r2SCAN+rVV10 gives KMg3In5Te12 (P1) a net moment of 0.00 μB per atom.